Simulation summary

| Formula | Symmetry | System | Theory | Remark | net magnetization [μB/atom] |
|---|---|---|---|---|---|
| FeCo3 | C2/c | - | GGA-PBEsol | - | 1.8 |
| (100)-oriented NiFe surface | C2/m | slab thickness = 12.3 Å | GGA-PBE | - | 1.7 |
| VTeSe | P3m1 | sheet, 1 layer | DFT-LDA | - | 0.2 |
| Pt$_{3}$Zn$_{2}$Ni | C2/m | - | GGA-PBE | - | 0.1 |
| (100)-oriented CuMnAs surface | P4/nmm | slab thickness = 8.9 Å | GGA-PBEsol | not the ground state | 1.1 |
| V2CB | - | (110) film, about 8 Å thick ({100} on the underlying cubic axes), with Cr for the outermost V | GGA-PBE | doubtful | 0.0 |
| Cu2MnSn | Ama2 | (100) surface, 8.5 Å film | GGA-PBEsol | not the ground state | 0.8 |
| (110)-oriented IrCo$_{2}$Ni surface | Pmmm | slab thickness = 4.2 Å | GGA-PBE | not the ground state | 1.2 |
| Ge$_{2}$NbTiO$_{8}$ | C222 | - | r²SCAN | - | 0.1 |
| Ni$_{3}$Cl$_{5}$Br | Cm | two-dimensional crystal, 1 monolayer | vdW-DF2 | - | 0.7 |
| BiI3-type iron(III) chloride | - | two-dimensional crystal, 1 monolayer | rVV10 | not the ground state | 1.2 |
| (100)-oriented MnVO$_{4}$ surface | Cmmm | slab thickness = 6.4 Å | GGA-PBE | - | 0.7 |